Calculated properties

Task: estimate the DFT (r2SCAN) result for Mn3 Nb2 V1 (I4/mmm, No. 139).
Answer: theoretical electronic band gap 0.00 eV